DFT results

| Compound | Space group | System | Theory | Remark | Result |
|---|---|---|---|---|---|
| Hf$_{3}$AlC$_{2}$ MAX phase | - | neutral vacancy on the aluminum sublattice (V$_{\mathrm{Al}}$), 36-atom cell | DFT (PBEsol) | - | density of states N(E) averaged over approximately E$_{F}$ ± 0.4 eV 0.331 states/eV per atom |
| UPS | P4/nmm, No. 129 | chlorine dopant on a sulfur site (Cl$_{\mathrm{S}}$), 1 in 8 | DFT (PBEsol) | - | density of states N(E) averaged over approximately E$_{F}$ ± 0.4 eV 1.622 states/eV per atom; degree of spin polarisation around E$_{F}$ 61.15 %; total magnetic moment per cell 16.34 μ_B; maximum atom-resolved spin moment 1.715 μ_B |
| Au$_{2}$Ag$_{7}$InSn$_{2}$ | Amm2, No. 38 | neutral vacancy on the silver sublattice (V$_{\mathrm{Ag}}$) (next to 8 Ag and 4 Au), 36-atom cell | HSEsol | doubtful | density of states N(E) averaged over approximately E$_{F}$ ± 0.4 eV 0.265 states/eV per atom |
| dihafnium silicide | I4/mcm, No. 140 | - | hybrid DFT (HSE06) | - | density of states N(E) averaged over approximately E$_{F}$ ± 0.4 eV 0.302 states/eV per atom |
| plutonium oxyfluoride | P4/nmm, No. 129 | nitrogen dopant on an oxygen site (N$_{\mathrm{O}}$), 1 in 8 | DFT (PBEsol) | doubtful | density of states N(E) averaged over approximately E$_{F}$ ± 0.4 eV 1.549 states/eV per atom; degree of spin polarisation around E$_{F}$ 100 % |
| Ta$_{2}$W$_{3}$MoN$_{6}$ | Cm, No. 8 | neutral tungsten antisite on the tantalum site (W$_{\mathrm{Ta}}$) (site 2 of 2), 36-atom cell | DFT (PBEsol) | - | density of states N(E) averaged over approximately E$_{F}$ ± 0.4 eV 0.465 states/eV per atom |
| Mo2V2S3Se5 | Pm | - | DFT (PBEsol) | - | density of states N(E) averaged over approximately E$_{F}$ ± 0.4 eV 0.542 states/eV per atom |
| Ga$_{6}$N$_{5}$Sb | Pm, No. 6 | - | rMS-RPBEl | - | density of states N(E) averaged over approximately E$_{F}$ ± 0.4 eV 0.113 states/eV per atom |
| SrPdIn | Pnma, No. 62 | platinum dopant on a palladium site (Pt$_{\mathrm{Pd}}$), 1 in 8 | DFT (PBEsol) | - | density of states N(E) averaged over approximately E$_{F}$ ± 0.4 eV 0.521 states/eV per atom |
| Sr$_{3}$Mg$_{2}$Au$_{4}$Ga$_{2}$ | P$\bar{3}$m1, No. 164 | neutral vacancy on the strontium sublattice (V$_{\mathrm{Sr}}$) (next to 6 Au, 3 Ga and 3 Mg), 44-atom cell | DFT (r2SCAN) | - | density of states N(E) averaged over approximately E$_{F}$ ± 0.4 eV 0.473 states/eV per atom |
| LaScC | Pmmn, No. 59 | strontium dopant on a lanthanum site (Sr$_{\mathrm{La}}$), 1 in 12 | DFT (PBEsol) | - | density of states N(E) averaged over approximately E$_{F}$ ± 0.4 eV 0.926 states/eV per atom |
| HfZr$_{3}$N$_{4}$ | P$\bar{6}$m2, No. 187 | neutral hafnium antisite on the zirconium site (Hf$_{\mathrm{Zr}}$) (site 2 of 2), 32-atom cell | DFT (LDA) | - | density of states N(E) averaged over approximately E$_{F}$ ± 0.4 eV 0.265 states/eV per atom |
| Li₃PrSb₂ | P3̄m1 | neutral lithium vacancy (12-fold site), 36 atoms/cell | HISS | doubtful: the cells may be in different spin or electronic states, so their differences needn't come from the stated change | density of states N(E) averaged over approximately E$_{F}$ ± 0.4 eV 0.493 states/eV per atom; degree of spin polarisation around E$_{F}$ 69.33 %; total magnetic moment per cell 11.97 μ_B; maximum atom-resolved spin moment 2.257 μ_B |
| ThIrSi3 | I4mm | Ga substituting for Si (5-fold site), under -2% of biaxial strain in the (001) plane (on the ordered crystal's own axes), 16.7% Ga | DFT (LDA) | - | density of states N(E) averaged over approximately E$_{F}$ ± 0.4 eV 0.402 states/eV per atom |
| Rh$_{3}$Ge$_{2}$ | P$\bar{3}$m1, No. 164 | neutral hydrogen interstitial (H$_{\mathrm{i}}$), 30-atom cell | r2SCAN+SOC | - | density of states N(E) averaged over approximately E$_{F}$ ± 0.4 eV 0.257 states/eV per atom |
| Cu$_{4}$GaGe | Imma, No. 74 | platinum dopant on a copper site (Pt$_{\mathrm{Cu}}$) (next to 7 Cu, 4 Ga and 1 Ge), 12.5% Pt | r2SCAN+D3(BJ) | doubtful: the cells may differ in a second way, such as a distortion that only some of them made, so their differences needn't come from the stated change | density of states N(E) averaged over approximately E$_{F}$ ± 0.4 eV 0.241 states/eV per atom |
| Sc$_{4}$GeSe$_{3}$ | I4/mmm, No. 139 | neutral vacancy on the selenium sublattice (V$_{\mathrm{Se}}$) (site 2 of 2), 32-atom cell | r2SCAN+D3(BJ) | - | density of states N(E) averaged over approximately E$_{F}$ ± 0.4 eV 0.423 states/eV per atom |
| YHg3 | P63/mmc | Au substituting for Hg, 1 in 18 | DFT (PBEsol) | - | density of states N(E) averaged over approximately E$_{F}$ ± 0.4 eV 0.522 states/eV per atom |
| Y$_{3}$IrPdAgIn$_{3}$ | P3, No. 143 | neutral iridium self-interstitial (Ir$_{\mathrm{i}}$), 27-atom cell | hybrid DFT (HSE06) | - | density of states N(E) averaged over approximately E$_{F}$ ± 0.4 eV 0.423 states/eV per atom |
| CrAg$_{7}$ | Fm$\bar{3}$m, No. 225 | - | DFT (PBEsol) | - | density of states N(E) averaged over approximately E$_{F}$ ± 0.4 eV 0.306 states/eV per atom; degree of spin polarisation around E$_{F}$ -9.19 %; maximum atom-resolved spin moment 3.915 μ_B |
| Ba2TiRuO6 | P4/mmm | F substituting for O (next to 2 Ru), 1 in 18 | hybrid DFT (HSE06) | - | density of states N(E) averaged over approximately E$_{F}$ ± 0.4 eV 0.211 states/eV per atom |
| Nb3AlC2N2 | P3m1 | - | DFT (PBEsol) | - | density of states N(E) averaged over approximately E$_{F}$ ± 0.4 eV 0.492 states/eV per atom |
| Ta$_{4}$AlRh$_{11}$ | I4/mmm, No. 139 | - | AM05 | - | density of states N(E) averaged over approximately E$_{F}$ ± 0.4 eV 0.526 states/eV per atom |
| B1 lanthanum monosulfide | - | - | DFT (PBEsol) | - | density of states N(E) averaged over approximately E$_{F}$ ± 0.4 eV 0.493 states/eV per atom |
| B2 VRu | Pm-3m | - | hybrid DFT (HSE06) | - | density of states N(E) averaged over approximately E$_{F}$ ± 0.4 eV 1.160 states/eV per atom |
| AuSnSb | P2$_{1}$3, No. 198 | - | DFT (r2SCAN) | - | density of states N(E) averaged over approximately E$_{F}$ ± 0.4 eV 0.338 states/eV per atom |
| HfZr$_{3}$Sb$_{2}$As$_{2}$ | P3m1, No. 156 | zinc dopant on an arsenic site (Zn$_{\mathrm{As}}$) (next to 6 Zr), 1 in 8 | DFT (r2SCAN) | - | density of states N(E) averaged over approximately E$_{F}$ ± 0.4 eV 0.406 states/eV per atom |
| Ti$_{5}$Pd | P2/m, No. 10 | - | hybrid DFT (HSE06) | - | density of states N(E) averaged over approximately E$_{F}$ ± 0.4 eV 0.852 states/eV per atom |
| Sc$_{3}$Ni$_{2}$Ga | P4/mmm, No. 123 | cobalt dopant on a nickel site (Co$_{\mathrm{Ni}}$), 1 in 8 | DFT (r2SCAN) | - | density of states N(E) averaged over approximately E$_{F}$ ± 0.4 eV 0.622 states/eV per atom |
| TiAl4 | I4/m | - | LDA (VWN) | - | density of states N(E) averaged over approximately E$_{F}$ ± 0.4 eV 0.637 states/eV per atom |
| HfNiCuIn | P$\bar{3}$m1, No. 164 | neutral hafnium antisite on the copper site (Hf$_{\mathrm{Cu}}$), 32-atom cell | r2SCAN+rVV10 | - | density of states N(E) averaged over approximately E$_{F}$ ± 0.4 eV 0.507 states/eV per atom |
| SrCaCu2O4 | I4/mmm | - | N12 | - | density of states N(E) averaged over approximately E$_{F}$ ± 0.4 eV 0.200 states/eV per atom; Hill-averaged shear modulus G$_{H}$ 68.97 GPa; Young's modulus E in the Hill approximation 174.6 GPa; VRH Poisson's ratio 0.266; longitudinal wave velocity of the polycrystalline aggregate 6.339 km/s; v$_{t}$ (polycrystal) 3.580 km/s |